delafossite CuInO2 [R-3m], +3% shear strain between [1-100] and [11-20] / DFT (PBEsol) / energy relative to the unstrained cell: 1.921 meV/atom / shear stress: 1.504 GPa
Mn2FeIn3 [P4/mmm] / DFT (r2SCAN) (remark: doubtful: it includes the strain energy of another functional's geometry) / formation energy: 0.12 eV/atom
CdGa₂La₃Rh₂ [Amm2] / BEEF-vdW / calculated band gap: 0.00 eV
Ti2N2BrI [Pmm2] / rev-vdW-DF2 / volume: 19.6 Å³/atom
SiN2 [Pa-3], +2.4% uniaxial strain along [001] / PET-OMat-S (machine-learned potential) / volume: 7.6 Å³/atom
CrS [P6₃/mmc] / DFT (PBEsol) (remark: not the ground state) / transverse speed of sound in a polycrystal: 3.830 km/s / elastic Debye temperature: 528.9 K
C₄H₄P₈ [P2₁/c] / r²SCAN+D3(BJ) / density of states within about 0.4 eV of the Fermi level: 0.174 states/eV per atom
MnO₆Sr₂U [Fm3̄m] / hybrid DFT (HSE06) / net magnetic moment: 0.30 μB/atom